[r2SCAN] amorphous InGaZnO4 quenched at 270 K/ps, Zn atom (bonded to 4 O; to 5 O without the defect; 1.73 Å from the defect) at an O vacancy holding one H (charge -1; as H on metal; the missing O was bonded to 2 In and 1 Ga; nearest metals Zn at 1.7 Å, In at 2.0 Å, In at 2.5 Å, Zn at 3.0 Å and Ga at 3.5 Å) (remark: such values missed their lab check; a learned potential made the glass; it may ionize in a larger cell; metals trap two of the electrons, and in HSE06 such forms are almost never as stable as charge +1): quadrupole coupling C_Q of ⁶⁷Zn = -20.3 MHz, field-gradient asymmetry η = 0.70